DFT results

When the (01-12) surface of SnGeSeS (R3m) is calculated with r²SCAN+rVV10, the γ_surf is 0.39 J m-2.